compound, case, functional, remark, "log10 of the unimolecular rate constant in s⁻¹ at 25 °C, adsorbed state to transition state", "log10 of the unimolecular rate constant in s⁻¹ at 250 °C, adsorbed state to transition state", "log10 of the unimolecular rate constant in s⁻¹ at 600 °C, adsorbed state to transition state"
α-quartz SiO2(0001) with 9.7 Q2 silanols (OH groups) per nm², "etch step (*O)2SiF(OH) + HF(g) + NH3(g) → (*O)SiF2(OH) + *OH + NH3(g) (HF breaking the Si-O back bond, with NH3 as the proton's relay), 1.44 nm² slab cell", transition-state theory on r²SCAN+rVV10, this method missed its lab check on barriers, -6.3, 1.8, 6.1